r²SCAN on an unrelaxed geometry taken from a crystal predicts that gaseous Y(phen)(acac)3 (from the crystalline phase in P21/c with Z_prim = 4, hypothetical structure borrowing the Er analogue's packing) has an energy of the S = 1 state relative to the S = 0 state of 278 kJ/mol.